Within DFT (PBEsol), neutral V_N (site 3 of 3) in CHfN3Ti3 (space group No. 160) (under +4.5% of biaxial strain in the (0001) plane, 32-atom cell) is found to have an avg. 1NN radial relaxation around the defect (+ outward, − inward) of 0.064 angstrom and a maximum change in position of a host atom of 0.101 angstrom.
Within DFT (r2SCAN), neutral V_Mo in Cr3Si-type Mo3Os (32-atom cell) is found to have an avg. 1NN radial relaxation around the defect (+ outward, − inward) of -0.052 angstrom and a maximum change in position of a host atom of 0.144 angstrom.
A neutral In vacancy in InGaO3 (space group R-3) (40-atom cell) was studied in DFT (PBE), where its avg. 1NN radial relaxation around the defect (+ outward, − inward) equals 0.143 angstrom and its maximum change in position of a host atom equals 0.191 angstrom.
Within PBE+D3(BJ), neutral Te_As (next to 1 As and 5 Te) in As2Te3 (arsenic telluride) (space group No. 12) (30-atom cell) is found to have an avg. 1NN radial relaxation around the defect (+ outward, − inward) of 0.127 angstrom and a maximum change in position of a host atom of 0.216 angstrom.
A neutral Nb vacancy in HfNb2CN2 (space group P-3m1) (24-atom cell) was studied in DFT (PBEsol), where its avg. 1NN radial relaxation around the defect (+ outward, − inward) equals 0.025 angstrom and its maximum change in position of a host atom equals 0.104 angstrom.
Within DFT (PBEsol), a neutral O vacancy (next to 1 Cd, 1 Mg and 2 Zn) in Mg2CdZnO4 (space group Pm) (under +0.8% of biaxial strain in the (001) plane (on the ordered crystal's own axes), 32-atom cell) is found to have an avg. 1NN radial relaxation around the defect (+ outward, − inward) of -0.083 angstrom and a maximum change in position of a host atom of 0.497 angstrom.
Neutral Nb_Al (next to 8 Al, 3 Nb and 1 Ta) in ordered Ta0.5Nb0.5Al3 (space group No. 12) (24-atom cell) was studied in DFT (PBE), where its avg. 1NN radial relaxation around the defect (+ outward, − inward) equals -0.003 angstrom and its maximum change in position of a host atom equals 0.055 angstrom.
Within r2SCAN+D3(BJ), neutral V_S in ordered MoS0.25SeTe0.75 (space group No. 156) (48-atom cell) is found to have an avg. 1NN radial relaxation around the defect (+ outward, − inward) of -0.005 angstrom and a maximum change in position of a host atom of 0.104 angstrom.
Within DFT (PBE), neutral V_Sr in Bi3Sr4 (space group No. 220) (28-atom cell) is found to have an avg. 1NN radial relaxation around the defect (+ outward, − inward) of -0.080 angstrom and a maximum change in position of a host atom of 0.495 angstrom.
Within DFT (PBE), a neutral Zr-on-Ti antisite in ZrTiN2 (space group R-3m) (28-atom cell) is found to have an avg. 1NN radial relaxation around the defect (+ outward, − inward) of 0.053 angstrom and a maximum change in position of a host atom of 0.053 angstrom.
Neutral Ge_W in GeSiTiW (space group No. 25) (32-atom cell) was studied in DFT (r2SCAN), where its avg. 1NN radial relaxation around the defect (+ outward, − inward) equals 0.028 angstrom and its maximum change in position of a host atom equals 0.158 angstrom.
Neutral V_Zn (site 4 of 4) in MgO3Zn2 (space group No. 156) (36-atom cell) was studied in DFT (PBE), where its avg. 1NN radial relaxation around the defect (+ outward, − inward) equals 0.278 angstrom and its maximum change in position of a host atom equals 0.317 angstrom.
Within DFT (PBEsol), neutral Cs_Tl in ClCsITl (space group No. 99) (32-atom cell) is found to have an avg. 1NN radial relaxation around the defect (+ outward, − inward) of 0.314 angstrom and a maximum change in position of a host atom of 0.314 angstrom.
Neutral V_C (site 3 of 3) in C3Hf2N3Ti4 (space group No. 1) (24-atom cell) was studied in DFT (r2SCAN), where its avg. 1NN radial relaxation around the defect (+ outward, − inward) equals 0.093 angstrom and its maximum change in position of a host atom equals 0.111 angstrom.
Within DFT (PBE), a neutral Ba vacancy (site 1 of 3) in Ba3ZrSnO7 (space group I4mm) (24-atom cell) is found to have an avg. 1NN radial relaxation around the defect (+ outward, − inward) of 0.056 angstrom and a maximum change in position of a host atom of 0.111 angstrom.
Within DFT (PBEsol), neutral B_As (site 2 of 3) in As3B3GaSb (space group No. 25) (32-atom cell) is found to have an avg. 1NN radial relaxation around the defect (+ outward, − inward) of -0.314 angstrom and a maximum change in position of a host atom of 0.379 angstrom.
Neutral V_N (next to 1 La and 5 Y) in LaN4Y3 (space group No. 65) (32-atom cell) was studied in DFT (PBEsol), where its avg. 1NN radial relaxation around the defect (+ outward, − inward) equals 0.110 angstrom and its maximum change in position of a host atom equals 0.128 angstrom.
Within DFT (PBEsol), neutral In_Sc in ordered Sc0.5In0.5N (space group No. 187) (32-atom cell) is found to have an avg. 1NN radial relaxation around the defect (+ outward, − inward) of 0.041 angstrom and a maximum change in position of a host atom of 0.048 angstrom.
Within rev-vdW-DF2, a neutral Mo-on-Ta antisite in MoTaTe4 (space group P-6m2) (24-atom cell) is found to have an avg. 1NN radial relaxation around the defect (+ outward, − inward) of -0.046 angstrom.
A neutral Al-on-As antisite (site 1 of 4) in GaAlAsSb (space group Pm) (32-atom cell) was studied in DFT (PBEsol), where its avg. 1NN radial relaxation around the defect (+ outward, − inward) equals 0.033 angstrom and its maximum change in position of a host atom equals 0.088 angstrom.
Neutral Mo_Te (next to 3 Mo) in ordered W0.5Mo0.5SeTe (space group No. 156) (24-atom cell) was studied in rev-vdW-DF2, where its avg. 1NN radial relaxation around the defect (+ outward, − inward) equals -0.093 angstrom and its maximum change in position of a host atom equals 0.108 angstrom.
Within DFT (r2SCAN), neutral Ta_Zr in C2TaZr (space group No. 166) (28-atom cell) is found to have an avg. 1NN radial relaxation around the defect (+ outward, − inward) of -0.051 angstrom and a maximum change in position of a host atom of 0.051 angstrom.
Neutral V_C (next to 1 Nb and 5 Ta) in ordered Ta0.75Nb0.25C (space group No. 139) (32-atom cell) was studied in DFT (r2SCAN), where its avg. 1NN radial relaxation around the defect (+ outward, − inward) equals 0.035 angstrom and its maximum change in position of a host atom equals 0.062 angstrom.
A neutral N vacancy in ScGaN2 (space group R-3m) (28-atom cell) was studied in DFT (PBEsol), where its avg. 1NN radial relaxation around the defect (+ outward, − inward) equals 0.047 angstrom and its maximum change in position of a host atom equals 0.060 angstrom.